DFT results

Pb4MgTeSe4 (#87); TM (remark: doubtful: it includes the strain energy of another functional's geometry); formation enthalpy -0.6 eV/atom
HfAl2 (#65); LAK (remark: doubtful: it includes the strain energy of another functional's geometry); formation enthalpy -0.4 eV/atom
RbLiZnS2 (#15); DFT-LDA; formation enthalpy -1.2 eV/atom
Hf4TeSe3 (C2); DFT (PBEsol); formation enthalpy -1.1 eV/atom